{"formula": "silver thioaluminate", "sg": "No. 33", "case": "-1.5% uniaxial strain along [001]", "xc": "HSE12s", "mean electron effective mass [electron masses]": 0.24}
{"formula": "Ga5Al3As8", "sg": "No. 160", "xc": "DFT (PBEsol)", "mean electron effective mass [electron masses]": 0.05}
{"formula": "Na3AuS2", "sg": "R32", "case": "on the lattice of Ag3AuS2", "xc": "SG4", "mean electron effective mass [electron masses]": 0.56}
{"formula": "Al5B2P2As5", "sg": "No. 160", "case": "+3% biaxial strain in the (0001) plane, other dimensions held", "xc": "r2SCAN meta-GGA", "mean electron effective mass [electron masses]": 0.26}
{"formula": "Mg2CdSn3O6", "sg": "No. 8", "xc": "MGGAC", "mean electron effective mass [electron masses]": 0.30}
{"formula": "3R-moly disulfide", "sg": "No. 160", "case": "+6.75% shear strain between [11-20] and [0001]", "xc": "HSE06+D3", "remark": "doubtful", "mean electron effective mass [electron masses]": 0.60, "measured": "MoS2 (P63/mmc): electron mass = 0.85 m_e (approximate, electron-doped surface layer, density of order 1e13 cm-2, ARPES)"}
{"formula": "MgHgTe2", "sg": "No. 39", "xc": "r2SCAN meta-GGA", "mean electron effective mass [electron masses]": 0.12}
{"formula": "CsAlS2", "sg": "No. 15", "case": "on the lattice of CsAlSe2", "xc": "DFT (PBEsol)", "mean electron effective mass [electron masses]": 0.33}
{"formula": "Na2InH5", "sg": "No. 123", "xc": "r2SCAN meta-GGA", "mean electron effective mass [electron masses]": 0.39}
{"formula": "tricalcium tungstate", "sg": "No. 14", "xc": "MS2", "mean electron effective mass [electron masses]": 1.14}
{"formula": "AgCd2AlSe4", "sg": "I-42m", "xc": "DFT-LDA", "mean electron effective mass [electron masses]": 0.09}
{"formula": "Al2Ti2O7", "sg": "No. 15", "case": "at 3 GPa", "xc": "r2SCAN meta-GGA", "mean electron effective mass [electron masses]": 2.45}